With r2SCAN meta-GGA, we obtain for CoHoGe3(101) surface (Cmmm) (NM calculation) a workfunction of 4.00 eV.